Calculated properties

compound; system; functional; remark; result
clean Cu(111) surface; "reaction Hf(NMe2)4 → Hf(NMe2)3* + NMe2* (Hf(NMe2)4 = tetrakis(dimethylamido)hafnium) at a full inhibitor layer of diethyl sulfide (bound by Et2S → C4H9S* + ½ H2; 2.7 per nm²), surface cell area 1.48 nm²"; r2SCAN+rVV10; "not checked against measurements; from a constrained structure, not a true saddle; the inhibitors move aside, over an unknown barrier"; "transition-state energy (relative to the separated reactants) 0.43 eV; activation barrier (from the adsorbed state) 1.19 eV"
a-Si3N4 with 4.3 NH2/nm² and 4.3 NH/nm²; "reaction N-H* + Mo(NtBu)2(NMe2)2 → N-Mo(NtBu)2(NMe2)* + HNMe2 (Mo(NtBu)2(NMe2)2 = bis(tert-butylimido)bis(dimethylamido)molybdenum) at a full inhibitor layer of acetic acid (bound by AcOH + NH2* → C2H3O2* + NH3; 4.3 per nm²), less one molecule per cell,, surface cell area 1.16 nm²"; ωB97M-V//r2SCAN+rVV10; "not checked against measurements; an unconfirmed saddle; its edge-sharing tetrahedra may be unusually reactive; one patch of a glass that a learned potential made; the slab has a lower form"; "transition-state energy (relative to the separated reactants) 0.30 eV; activation barrier (from the adsorbed state) 1.41 eV; shift of the transition-state energy by the inhibitor (inhibited less uninhibited surface, each at its best site) 0.72 eV"
non-crystalline Al2O3 with 7.2 surface OH groups per square nanometer; "reaction O-[C4H12NSi]* + AlMe2(OiPr) → O-AlMe(OiPr)* + [C4H12NSi]Me (AlMe2(OiPr) = isopropoxodimethylaluminium) at a full inhibitor layer of bis(dimethylamino)dimethylsilane (bound by SiMe2(NMe2)2 + H* → SiC4H12N* + C2H7N; 1.8 per nm²), surface cell area 1.11 nm²"; rev-vdW-DF2//r2SCAN+rVV10; "not checked against measurements; one patch of a glass that a learned potential made; the slab has a lower form"; "transition-state energy (relative to the separated reactants) 0.92 eV; activation barrier (from the adsorbed state) 2.60 eV; reaction energy (from the separated reactants to the adsorbed products) -1.01 eV; reaction energy (from the separated reactants to the separated products) 0.16 eV"
non-crystalline Ta2O5 with 4.7 surface OH groups per square nanometer; "reaction [C2H3O2]* + MoO2Cl2 → Cl* + [C2H3O2]MoO2Cl* at a full inhibitor layer of acetic acid (bound by AcOH + OH* → C2H3O2* + H2O; 3.9 per nm²), less one molecule per cell,, surface cell area 1.27 nm²"; optB88-vdW//r2SCAN+rVV10; "not checked against measurements; one patch of a glass that a learned potential made; the slab has a lower form"; "transition-state energy (relative to the separated reactants) -1.02 eV; activation barrier (from the adsorbed state) 0.74 eV"